Computed values

formula & symmetry & system & method & surface formation energy [J m-2] \\
\hline
BaCuGe3 & I4mm & (100) surface, 4.5 Å film & r²SCAN & 0.66 \\
ReO3-type CaF6Zr(001) & - & 8.5 Å thin film & r²SCAN & 0.31 \\